DFT results

[DFT-r2SCAN] luzonite-type Ga0.75Al0.25As(331) slab (remark: may be polar): γ_surf = 0.96 J/m2
[r2SCAN+rVV10] tetragonal Zr3Si(130) slab (space group P4_2/n): γ_surf = 2.14 J/m2
[r2SCAN+U+rVV10] trigonal Ni7TiO16(0001) slab (space group P-3m1), ISPIN = 1: γ_surf = 0.20 J/m2
[DFT (LDA)] orthorhombic Zr3RuO(130) slab (space group Cmcm): γ_surf = 1.95 J/m2
[DFT-r2SCAN] La2Au17 (space group R-3m), (01-11) surface: γ_surf = 0.87 J/m2
[r2SCAN+rVV10] triclinic Ag4Hg3Sn2Se9(010) slab (space group P1) (remark: perhaps lowered by a distortion): γ_surf = 0.37 J/m2
[DFT-r2SCAN] cubic Ba3Bi4O12(100) slab (space group Im-3m): γ_surf = 0.73 J/m2
[DFT-r2SCAN] monoclinic Pd3PtBi4(22-1) slab (space group Cm): γ_surf = 0.65 J/m2
[DFT-r2SCAN] cubic Dy3Sb5O12(111) slab (space group I-43m) (remark: may be polar): γ_surf = 0.91 J/m2
[DFT-r2SCAN] rhombohedral Ti3ON(01-12) slab (space group R3c): γ_surf = 2.00 J/m2
[DFT-r2SCAN] cubic La2Rh6P(331) slab (space group Fm-3m): γ_surf = 1.70 J/m2
[r2SCAN+rVV10] RuB4 (space group Pmmn), (100) surface: γ_surf = 2.47 J/m2